- wurtzite BN, strained +2.25% in shear between [11-20] and [1-100]: optB88-vdW softest optical mode frequency at q = 0 (negative if unstable) 469.5 cm-1
- Be4 C1 N8 Si3 (space group #5), uniaxial strain ε = -1.2% along [001]: GGA-PBEsol softest optical mode frequency at q = 0 (negative if unstable) 188.9 cm-1, average high-frequency dielectric constant 4.596, isotropically averaged refractive index n(λ → ∞) 2.144
- Br2 I2 Sn1 (space group #15), external pressure of 1.5 GPa: SevenNet-0+D3(BJ) (machine-learned potential) softest optical mode frequency at q = 0 (negative if unstable) 20.91 cm-1
- Po1 Sc1 (space group #194): GGA-PBEsol (remark: doubtful: it relaxed to a cell whose proportions differ from the given one's by over 8%) softest optical mode frequency at q = 0 (negative if unstable) 88.76 cm-1
- Hf3 S2 Se1 Te3 (space group #146), (0001) biaxial strain, ε_∥ = -3%, ε_⊥ = 0: rVV10 softest optical mode frequency at q = 0 (negative if unstable) 64.55 cm-1
- CoB (space group P-6m2): optB88-vdW softest optical mode frequency at q = 0 (negative if unstable) 516.0 cm-1
- In2Al2SbAs3 (space group P-4m2): BEEF-vdW softest optical mode frequency at q = 0 (negative if unstable) 34.00 cm-1
- CuAl2-type In2Cu, strained +1.5% in shear between [001] and [100]: r²SCAN softest optical mode frequency at q = 0 (negative if unstable) 69.39 cm-1
- ilmenite-type LiNbO3, -0.5% biaxial strain parallel to (0001): r²SCAN softest optical mode frequency at q = 0 (negative if unstable) 174.6 cm-1, average high-frequency dielectric constant 4.158, isotropically averaged refractive index n(λ → ∞) 2.039, birefringence (n_e − n_o) -0.385; vs experiment: unstrained LiNbO3 (R3c): electronic permittivity 4.5 (single crystal, at 1060 nm, square of refractive index at 1.06 um), refractive index 2.29 (at 633 nm, zero field), size of the birefringence 0.09 (single crystal, at 589 nm)
- TaPd2 (space group Cmcm): HSE (remark: doubtful) softest optical mode frequency at q = 0 (negative if unstable) 30.90 cm-1
- Ga5 P3 Sb2 (space group #44): GGA-PBEsol softest optical mode frequency at q = 0 (negative if unstable) 45.78 cm-1, directionally averaged lattice thermal conductivity κ_L at 300 K 16.51 W/m·K, direction-averaged lattice contribution to the thermal conductivity at 300 K with every element isotopically pure 16.92 W/m·K
- lithium oxide Li2O (space group #136), +1% biaxial strain parallel to (001): GGA-PBEsol softest optical mode frequency at q = 0 (negative if unstable) 153.7 cm-1, in-plane (⊥ c) lattice thermal conductivity at 300 K 15.58 W/m·K, κ_L along the c axis at 300 K 27.04 W/m·K
- scandium sodium telluride ScNaTe2 (space group #160): GGA-PBEsol softest optical mode frequency at q = 0 (negative if unstable) 70.69 cm-1
- AlB2-type CrB2, strained +2.25% in shear between [1-100] and [11-20]: MACE-MPA-0 (machine-learned potential) softest optical mode frequency at q = 0 (negative if unstable) 373.7 cm-1
- strontium copper antimonide SrCu4Sb2 (space group #166), in the unit cell of SrCu4As2: GGA-PBEsol softest optical mode frequency at q = 0 (negative if unstable) 55.61 cm-1
- intermetallic TiMo2 (space group #65): HSE softest optical mode frequency at q = 0 (negative if unstable) 129.1 cm-1
- intermetallic Au2Mg3 (space group #166), in the unit cell of Au2Ag3: GGA-PBEsol softest optical mode frequency at q = 0 (negative if unstable) 30.21 cm-1
- cesium copper sulfide CsCuS (space group #63): GGA-PBEsol softest optical mode frequency at q = 0 (negative if unstable) 32.14 cm-1, average high-frequency dielectric constant 3.800, isotropically averaged refractive index n(λ → ∞) 1.949
- intermetallic CuPt4 (space group #87), (001) biaxial strain, ε_∥ = +1.6%, ε_⊥ = 0: HSE softest optical mode frequency at q = 0 (negative if unstable) 99.74 cm-1
- Rb2CdThSe4 (space group P2/m): PET-OMat-S (machine-learned potential) softest optical mode frequency at q = 0 (negative if unstable) 28.83 cm-1
- HgPb3S2Se2 (space group Pmm2): GGA-PBEsol softest optical mode frequency at q = 0 (negative if unstable) 14.77 cm-1
- Cl4 K1 Rb1 Ru1 Se2 (space group #119): MACE-MPA-0 (machine-learned potential) (remark: doubtful: it relaxed to a cell whose proportions differ from the given one's by over 8%) softest optical mode frequency at q = 0 (negative if unstable) -42.79 cm-1
- strontium silver germanide SrAgGe3 (space group #107): MACE-MPA-0 (machine-learned potential) softest optical mode frequency at q = 0 (negative if unstable) 55.64 cm-1
- P2 Pb1 Si1 (space group #122), in the unit cell of CdSiP2: r²SCAN softest optical mode frequency at q = 0 (negative if unstable) -88.98 cm-1